First-principles data

With LAK on r2SCAN geometries, we obtain for an O atom (bonded to 1 In and 3 Ga; 2.81 Å from the defect) at an O vacancy holding one H (charge +1; as H on metal; the missing O was bonded to 1 In, 1 Ga and 1 Zn; nearest metals Ga at 2.0 Å, In at 2.3 Å, Zn at 2.5 Å, Ga at 2.8 Å and Ga at 3.2 Å) in amorphous InGaZnO4 (remark: such values missed their lab check; a learned potential made the glass) a ¹⁷O NMR quadrupolar coupling parameter C_Q of 2.78 MHz.